Simulation summary

HSE06 ΔSCF on r2SCAN+rVV10 geometries gives a surface Ga atom (bonded to 3 O; 1.3 Å below the adsorbate-free surface's top heavy atom) beside reacted AlMe2Cl (split into CH3AlCl (on O) and CH3 (on O)) on bare non-crystalline InGaZnO4 (coverage 0.86 × 10¹⁴ cm⁻²) (remark: its lab check passed, but had no case like this; one small patch, and a learned potential made the glass; other products may be lower) a Ga 2p3/2 CLS relative to the substrate component of 0.41 eV.
PBEsol ΔSCF on r2SCAN+rVV10 geometries predicts that a surface Ga atom (bonded to H and 3 N; level with the surface's top heavy atom; one of 9 alike) of GaN(0001), with H on three in four of the top Ga atoms (remark: its lab check passed, but had no case like this; the slab has an unscreened polarization field; the slab's own field lowers the top's lines by roughly 0.2 eV against the substrate's) has a Ga 2p3/2 CLS relative to the substrate component of -0.32 eV.
r2SCAN ΔSCF on r2SCAN+rVV10 geometries gives a surface Ga atom (bonded to 3 As, and to Cl of the adsorbate; 0.3 Å below the adsorbate-free surface's top heavy atom) beside the adsorbed product of the step MoO2Cl2 → MoO2Cl* + Cl* on clean (110) surface of GaAs (coverage 0.74 × 10¹⁴ cm⁻²) (remark: its lab check passed, but had no case like this; the product may have lower forms) a Ga 2p3/2 CLS relative to the substrate component of 0.23 eV, a ΔBE_initial(Ga 2p3/2) vs. substrate peak of -0.09 eV and a final-state component of the Ga 2p3/2 CLS (referenced to the substrate line) of 0.32 eV.